formula  symmetry  case  method  average nearest-neighbor distance [Å]  film thickness (nucleus to nucleus) [Å]  smallest interatomic separation [Å]
tetragonal CaAlSi (calcium aluminum silicide)  I4<sub>1</sub>md, No. 109  (100) surface plane, 4.2 Å film  PBEsol  2.645  3.150  2.492